crystal & case & theory & remark & Fermi-referenced Co 2p3/2 XPS binding energy calibrated to a single measured peak [eV] \\
\hline
clean Co(0001) & surface Co atom (bonded to H and 9 Co, and to P of the adsorbate; 0.1 Å above the adsorbate-free surface's top heavy atom; one of 2 alike) beside reacted PH3 (split into PH2 (on Co) and H (on Co)), surface concentration Γ = 1.19 nm⁻² & PBEsol ΔSCF on r2SCAN+rVV10 geometries & its lab check passed, but had no case like this; its calibration, in a metal, may not carry over; other products may be lower; about the mean of a spin-split line & 778.30 \\